First-principles data

crystal, case, method, remark, result
neutral Ti atom interacting with a neutral Sn atom in vacuum, "lowest-lying state found, measured from the free-atom dissociation limit", scalar-relativistic PBE0, not checked against measurements, E_int at R = 0.6 Å 1036.4 eV; E_int at R = 0.7 Å 597.2 eV; E_int at R = 0.8 Å 366.9 eV; E_int at R = 0.9 Å 237.2 eV; E_int at R = 1 Å 158.4 eV; E_int at R = 1.1 Å 106.9 eV
neutral Se atom interacting with a neutral Sr atom in vacuum, "lowest-lying state found, measured from the free-atom dissociation limit", scalar-relativistic Hartree-Fock, not checked against measurements, E_int at R = 0.7 Å 645.0 eV; E_int at R = 0.8 Å 396.9 eV; E_int at R = 0.9 Å 258.8 eV; E_int at R = 1 Å 174.2 eV; E_int at R = 1.1 Å 118.3 eV; E_int at R = 1.2 Å 80.85 eV
neutral Kr atom interacting with a neutral Ta atom in vacuum, "lowest-lying state found, measured from the free-atom dissociation limit", scalar-relativistic PBE0, "not checked against measurements; lacks spin-orbit coupling, which matters here", E_int at R = 1.1 Å 143.0 eV; E_int at R = 1.2 Å 95.08 eV; E_int at R = 1.3 Å 63.78 eV; E_int at R = 1.4 Å 43.09 eV; E_int at R = 1.5 Å 29.20 eV; E_int at R = 1.6 Å 19.85 eV
neutral Ti atom interacting with a neutral Ta atom in vacuum, "lowest-lying state found, measured from the free-atom dissociation limit", scalar-relativistic r2SCAN, not checked against measurements, E_int at R = 0.7 Å 629.5 eV; E_int at R = 0.8 Å 362.4 eV; E_int at R = 0.9 Å 212.3 eV
neutral Sr atom interacting with a neutral Xe atom in vacuum, "lowest-lying state found, measured from the free-atom dissociation limit", scalar-relativistic LDA, not checked against measurements, E_int at R = 1.4 Å 68.42 eV; E_int at R = 1.5 Å 50.15 eV; E_int at R = 1.6 Å 36.18 eV; E_int at R = 1.8 Å 18.96 eV; E_int at R = 2 Å 9.944 eV; E_int at R = 2.2 Å 5.181 eV
neutral Ne atom interacting with a neutral Hg atom in vacuum, "lowest-lying state found, measured from the free-atom dissociation limit", scalar-relativistic CCSD(T), not checked against measurements, E_int at R = 0.6 Å 684.5 eV; E_int at R = 0.7 Å 403.8 eV; E_int at R = 0.8 Å 248.5 eV; E_int at R = 0.9 Å 157.8 eV; E_int at R = 1 Å 102.8 eV; E_int at R = 1.1 Å 67.64 eV
neutral Rh atom interacting with a neutral Pt atom in vacuum, "lowest-lying state found, measured from the free-atom dissociation limit", scalar-relativistic MP2, not checked against measurements, E_int at R = 0.4 Å 7901.4 eV; E_int at R = 1 Å 254.0 eV
neutral Kr atom interacting with a neutral Hf atom in vacuum, "lowest-lying state found, measured from the free-atom dissociation limit", scalar-relativistic PBE0, not checked against measurements, E_int at R = 0.8 Å 537.0 eV; E_int at R = 0.9 Å 335.5 eV; E_int at R = 1 Å 215.3 eV
an isolated pair of neutral Mg and Xe atoms, "lowest electronic state found, relative to the separate atoms", scalar-relativistic CCSD(T), not checked against measurements, E_int at R = 0.2 Å 11288.6 eV; E_int at R = 0.25 Å 6971.5 eV; E_int at R = 0.3 Å 4648.8 eV; E_int at R = 0.35 Å 3236.3 eV; E_int at R = 0.4 Å 2291.1 eV; E_int at R = 0.45 Å 1661.8 eV
neutral Sc atom interacting with a neutral Au atom in vacuum, "lowest-lying state found, measured from the free-atom dissociation limit", scalar-relativistic r2SCAN, not checked against measurements, E_int at R = 0.3 Å 9374.1 eV; E_int at R = 0.35 Å 6286.2 eV; E_int at R = 0.4 Å 4319.8 eV; E_int at R = 0.45 Å 3044.7 eV; E_int at R = 0.5 Å 2205.4 eV; E_int at R = 0.6 Å 1232.8 eV
an isolated pair of neutral Ag and Sn atoms, "lowest electronic state found, relative to the separate atoms", scalar-relativistic Hartree-Fock, not checked against measurements, E_int at R = 0.8 Å 663.9 eV; E_int at R = 0.9 Å 419.1 eV; E_int at R = 1 Å 271.8 eV; E_int at R = 1.1 Å 180.0 eV; E_int at R = 1.2 Å 117.1 eV; E_int at R = 1.3 Å 75.18 eV
neutral Ga atom interacting with a neutral Ir atom in vacuum, "lowest-lying state found, measured from the free-atom dissociation limit", scalar-relativistic ωB97M-V, "not checked against measurements; lacks spin-orbit coupling, which matters here", E_int at R = 1 Å 177.2 eV; E_int at R = 1.1 Å 110.9 eV; E_int at R = 1.2 Å 69.70 eV; E_int at R = 1.3 Å 43.54 eV; E_int at R = 1.4 Å 26.52 eV; E_int at R = 1.5 Å 15.53 eV